1. wurtzite AlN in P6_3mc, #186, beryllium-silicon pair (BeAl–SiAl), in its lowest form at each charge: DD-r2SCAN (remark: its two charges lie on unlike sites or axes; not checked against measurements) (+/0) defect level above the top of the valence band 0.98 eV, pressure coefficient of the (+1/0) transition level relative to the valence band maximum -17 meV/GPa, ∂(E_CBM − ε(+1/0))/∂P 61 meV/GPa
2. ZB GaAs, beryllium-vacancy pair (BeGa–VAs), in its lowest form at each charge: HSE06 (2+/0) defect level above the top of the valence band 0.36 eV, pressure coefficient of the (+2/0) transition level relative to the valence band maximum -94 meV/GPa, ∂(E_CBM − ε(+2/0))/∂P 211 meV/GPa
3. tetragonal InAlP2 in P-4m2, #115, substitutional tantalum impurity at the aluminum site (TaAl): DD-RSH-CAM (remark: spin-orbit coupling matters here, and is left out; less sure for a partly filled d or f shell) (2+/+) defect level above the top of the valence band 0.54 eV, (2+/+) defect level below the bottom of the conduction band 1.83 eV, (+/0) defect level above the top of the valence band 1.14 eV, (+/0) defect level below the bottom of the conduction band 1.23 eV, (0/−) defect level above the top of the valence band 2.26 eV, (0/−) defect level below the bottom of the conduction band 0.12 eV
4. beta-Ga2O3, iron-hydrogen pair (Fe(Ga)–H(i)), on the Ga site with 6 O neighbours at a mean 2.00 Å, net spin 5 μB at charge +1 and 4 μB at charge 0, in a metastable form at charge +1: HISS (remark: this method missed its lab check) (+/0) defect level above the top of the valence band 3.37 eV, (+/0) defect level below the bottom of the conduction band 2.02 eV
5. B-Nb2O5, substitutional iron impurity at the niobium site (FeNb): DD-RSH-CAM (remark: less sure for a partly filled d or f shell; this method missed its lab check) (2−/3−) defect level above the top of the valence band 4.36 eV, (2−/3−) defect level below the bottom of the conduction band 0.45 eV
6. triclinic Ge4Se3S in P-1, #2, substitutional antimony impurity at the germanium site (SbGe), an ordered alloy, on the 2i site with 1 S + 2 Se neighbours at a mean 2.53 Å: DD-RSH-CAM (remark: this method missed its lab check) (+/−) defect level above the top of the valence band 1.12 eV, (+/−) defect level below the bottom of the conduction band 0.29 eV
7. cubic InAl3As4 in P-43m, #215, substitutional silicon impurity at the arsenic site (SiAs), an ordered alloy: HSE06 (remark: not converged with the cell's size; not checked against measurements) (0/−) defect level above the top of the valence band 0.31 eV, (0/−) defect level below the bottom of the conduction band 1.84 eV
8. wurtzite BeO in P6_3mc, #186, iron interstitial (Fe(i)): HSE06 (remark: a lower state may be missing; not converged with the cell's size; less sure for a partly filled d or f shell; the host's gap may be too narrow; the guest may have taken a host atom's site; this method missed its lab check) (0/2−) defect level above the top of the valence band 8.00 eV, (0/2−) defect level below the bottom of the conduction band 1.56 eV
9. orthorhombic GeSe, substitutional tin impurity at the selenium site (SnSe): DD-RSH-CAM (2+/0) defect level above the top of the valence band 0.33 eV, (2+/0) defect level below the bottom of the conduction band 0.98 eV
10. diamond cubic Si in Fd-3m, Sn on Si's site next to Te on Si's site, in its lowest form at each charge: DD-r2SCAN (+/0) defect level above the top of the valence band 0.97 eV, pressure coefficient of the (+1/0) transition level relative to the valence band maximum -13 meV/GPa, ∂(E_CBM − ε(+1/0))/∂P -4 meV/GPa
11. hydrogen ad-atom on a free-standing BiOCl sheet one layer thick: dielectric-dependent range-separated hybrid r2SCAN (remark: the same atoms are lower as another defect; such values missed their lab check) (0/−) defect level above the top of the valence band 2.45 eV, (0/−) defect level below the bottom of the conduction band 2.48 eV, absolute (0/-1) transition level (vacuum level = 0) -6.35 eV
12. wurtzite GaN, zinc-fluorine pair (Zn(Ga)–F(i)), in its lowest form at each charge: DD-r2SCAN (remark: the pair may not be bound; not checked against measurements) (−/2−) defect level above the top of the valence band 1.72 eV, pressure coefficient of the (-1/-2) transition level relative to the valence band maximum -5 meV/GPa, ∂(E_CBM − ε(-1/-2))/∂P 42 meV/GPa